Simulation summary

LaSiGeNbO8 (#119) by WC (remark: doubtful) → electron band mass 5.71 m_e